Task: estimate the ωB97M-V/SMD//B3LYP-D4 result for Al–O bond cleavage in AlF<sub>2</sub>(H<sub>2</sub>O)-OAl(OH)<sub>2</sub>(H<sub>2</sub>O) (a cluster model of Al<sub>2</sub>O<sub>3</sub>) by HF in aqueous solution (microsolvated by 3 extra waters, 1 mol/L etchant, metal binds the entering ligand first) (remark: this method missed its lab check; the change with temperature is unreliable; the metal has fewer neighbors than in many solids, so may react far more easily than its film; the metal may hold too few waters; ωB97M-V's barriers on metals are below measured ones; forms with a further bridge, which can be much lower, were left out).
Answer: free energy of activation ΔG<sub>act</sub> (80 °C, max. rise from reactants or any prior minimum) 27.9 kJ mol⁻¹ and log10 of the pseudo-first-order Eyring rate constant per bond in s⁻¹ at 80 °C and 1 mol/L etchant 8.7

Task: estimate the HSE06 ΔSCF on r2SCAN+rVV10 geometries result for an F atom (bonded to Si, and to Al of the surface; F-Si 1.74 Å, F-surface Al 1.84 Å) of intact adsorbed SiF4 on clean α-Al<sub>2</sub>O<sub>3</sub>(0001) surface (coverage = 0.73/nm2) (remark: its lab check passed, but had no case like this; partly dissociated, with a bond stretched by over 18%; a bond of the surface opens).
Answer: F 1s BE (vs. E<sub>vac</sub> of the adsorbate-free surface, one-point calibration to experiment) 692.64 eV

Task: estimate the r2SCAN ΔSCF on r2SCAN+rVV10 geometries result for a C atom (in C2H6Ga; bonded to 3 H and Ga; one of 2 alike) of reacted GaMe3 (split into C2H6ClGa (with Cl from the slab, with no bond to the surface) and CH3 (on Si)) on Si(100)-(2×1) with the dangling bond of every dimer atom saturated by one Cl (coverage = 0.85/nm2) (remark: not checked against measurements; other products may be lower).
Answer: C 1s XPS chemical shift vs. gas-phase Ga(CH3)3 (C bonded to 3 H and Ga) -0.38 eV, initial-state part of the C 1s shift (relative to C bonded to 3 H and Ga in gaseous GaMe3) 0.83 eV and final-state (screening) part of the C 1s shift (relative to C bonded to 3 H and Ga in gaseous GaMe3) -1.21 eV

Task: estimate the ωB97M-V//ωB97X-D3(BJ) result for gaseous Ir(acac)3⁺ (cation of: tris(acetylacetonato)iridium).
Answer: ground-state multiplicity 2

Task: estimate the B2GP-PLYP-D3(BJ)//ωB97X-D3(BJ) result for the reaction InF<sub>2</sub>(NH<sub>2</sub>)(g) + e⁻ → InF<sub>2</sub>(g) + NH<sub>2</sub>⁺(g) + 2e⁻ (remark: not checked against measurements).
Answer: thermochemical reaction threshold ΔE(0 K) 13.94 eV

Task: estimate the HSE06 hybrid DFT result for N-decorated O vacancy near the interface of amorphous SiO<sub>2</sub> on amorphous InGaZnO<sub>4</sub> (interface model 2) (a-InGaZnO<sub>4</sub> side of interface 1, d = 2.3 Å) (remark: one site in one model; shallow levels aren't counted; includes a wider rearrangement of the stack).
Answer: equilibrium charge state for E<sub>F</sub> = E<sub>VBM</sub> of a-InGaZnO<sub>4</sub> 3 e and thermodynamically stable charge state for E<sub>F</sub> at the a-InGaZnO<sub>4</sub> CBM -1 e

Q: What does r2SCAN+rVV10 give for HCOOH on O-precovered Ir(111) (quarter monolayer, fcc hollows, 2×2 periodicity) (0.98 intact molecules per nm²)?
A: The total Bader charge summed over the adsorbate atoms, net of nuclear charge is 0.08 e and the adsorbate-induced work function change is -0.72 eV.

Q: What does PBEsol (partly with r2SCAN force constants) + T-matrix and Boltzmann transport give for a substitutional Co impurity at the Al site in zinc blende AlP (F-43m) (charge state -1, 3 unpaired electrons, free-carrier scattering neglected, defect concentration 1 × 10²⁰ cm⁻³) (remark: the same calculation in r2SCAN missed its lab check on dopants that give free carriers; the defect's scattering is probably a little low; leaves out scattering by the defect's spin or reorientation)?
A: The lattice thermal conductivity at 300 K with a boundary scattering length of 20 nm is 10.3 W m⁻¹ K⁻¹, the lattice thermal conductivity at 300 K with a boundary scattering length of 100 nm is 21.9 W m⁻¹ K⁻¹ and the lattice thermal conductivity at 300 K with a boundary scattering length of 1000 nm is 40.3 W m⁻¹ K⁻¹.

Q: What does r2SCAN+rVV10 give for initially clean w-ZnO(10-10) with 4.5 nm⁻² O exchanged for S (A = 1.34 nm² per surface cell)?
A: The mean QTAIM (Bader) atomic charge in the starting surface, surface Zn subsequently bonded to 1 added S is 1.26 e, the mean Bader charge of surface Zn bonded to 1 added S, after modification is 1.14 e, the average backbond length to O before the modification for surface Zn bound to 1 of the added S (intact backbonds only) is 1.943 Å and the mean Zn–O back-bond length after modification, intact back bonds of surface Zn bonded to 1 added S is 1.941 Å.

Q: What does PBE0-D3(BJ) give for the gas-phase reaction Zr(NiPr2)(OMe)3 → Zr(OMe)3 + NiPr2?
A: The length of the Zr-N bond to the dissociating ligand before dissociation is 2.038 Å, the cumulative Wiberg-Mayer bond order of the leaving ligand to the remaining fragment is 0.94, the relaxed force constant of the bond that breaks is 287 N/m, the atoms-in-molecules (AIM) charge on the leaving ligand in the reactant is -0.57 e and the electronic bond dissociation energy without fragment relaxation is 391 kJ mol⁻¹.

Task: estimate the optB88-vdW//rev-vdW-DF2 result for SiCl adlayer on Si-terminated TaSi<sub>2</sub>(10-12) (lateral cell area: 1.53 nm²) (remark: not checked against measurements).
Answer: E<sub>f</sub>/adsorbate (mean) at 0.7 per nm², gas references SiH<sub>4</sub>, HCl and H<sub>2</sub> -1.46 eV, E<sub>f</sub>/adsorbate (mean) at 2.6 per nm², gas references SiH<sub>4</sub>, HCl and H<sub>2</sub> -1.50 eV, E<sub>f</sub>/adsorbate (mean) at 3.9 per nm², gas references SiH<sub>4</sub>, HCl and H<sub>2</sub> -1.51 eV, E<sub>f</sub>/adsorbate (mean) at 7.9 per nm², gas references SiH<sub>4</sub>, HCl and H<sub>2</sub> -1.26 eV, E<sub>f</sub>/adsorbate (mean) at 8.5 per nm², gas references SiH<sub>4</sub>, HCl and H<sub>2</sub> -1.17 eV and E<sub>f</sub>/adsorbate (mean) at 11.8 per nm², gas references SiH<sub>4</sub>, HCl and H<sub>2</sub> -0.78 eV

Q: What does ωB97M-V//ωB97X-D3(BJ) give for the gas-phase ion-pair formation e⁻ + ZnCl2(PMe3) → ZnCl(PMe3)⁺ + Cl⁻ + e⁻ (remark: not checked against measurements)?
A: The thermochemical reaction threshold ΔE(0 K) is 6.38 eV.